formula	symmetry	case	functional	remark	result
CuFeBr$_{2}$I$_{2}$	P1, triclinic	+1% biaxial strain in the (001) plane	DFT-PBEsol	-	hole effective mass m$_{h}$* harmonically averaged over directions 1.259 m_e; maximum spin magnetic moment on a single atom 3.471 μ_B; strain energy 0.174 meV per atom; average in-plane stress (σ$_{xx}$ + σ$_{yy}$)/2 (tensile > 0) 0.085 GPa
LiCa$_{2}$AlSe$_{4}$	I$\bar{4}$, tetragonal	-	DFT-PBEsol	-	volume 28 A^3/atom
Au$_{5}$AgSb	P4/mmm, tetragonal	-4.5% biaxial strain in the (100) plane	DFT-r2SCAN	doubtful	strain energy 22.89 meV per atom
CH$_{7}$N$_{7}$O$_{4}$	Pc, monoclinic	+3.6% biaxial strain in the (001) plane	DFT (LDA)	doubtful	hole effective mass m$_{h}$* harmonically averaged over directions 5.069 m_e
Mg2CdHg3O6	C2/m	-	DFT-PBEsol	-	mass density 8.356 g/cc; mean nearest-neighbor separation 2.022 angstrom; a-axis length 5.704 angstrom; lattice constant b 9.885 angstrom; cell length c 6.343 angstrom; β (conventional cell) 107.4 °
La$_{4}$Zn$_{2}$In	R$\bar{3}$m, rhombohedral	-	DFT-PBEsol	-	volume 28 A^3/atom
cubic ZnO$_{2}$	-	-	DFT-PBEsol	-	Hill-averaged Poisson ratio 0.313; v$_{L}$ (polycrystal) 6.688 km/s; polycrystalline shear wave velocity 3.487 km/s; Debye temperature derived from elastic moduli 545.4 K
FrAgCu2S2	C2/c	P-1 order	DFT-r2SCAN	-	mass density 4.864 g/cc; mean nearest-neighbor separation 2.446 angstrom; a-axis length 9.487 angstrom; lattice constant b 5.626 angstrom; cell length c 13.36 angstrom; β (conventional cell) 91.07 °
LaAu$_{6}$Si$_{2}$	P4/mmm, tetragonal	-1.6% biaxial strain in the (001) plane	DFT-PBEsol	-	density of states N(E) averaged over approximately E$_{F}$ ± 0.2 eV 0.328 states/eV per atom; average in-plane stress (σ$_{xx}$ + σ$_{yy}$)/2 (tensile > 0) -1.444 GPa
Cu2HgGeTe4	Aem2	-	DFT-r2SCAN	-	enthalpy of formation -0.1 eV/atom
BaCdTiSe4	P21/m	-	SevenNet-0 (machine-learned potential)	without LO-TO splitting	ω$_{max}$(Γ) 335 cm^-1
Ga$_{5}$Al$_{2}$P$_{5}$Sb$_{2}$	R3m, rhombohedral	-	MACE-MPA-0 (machine-learned potential)	-	enthalpy of formation -0.3 eV/atom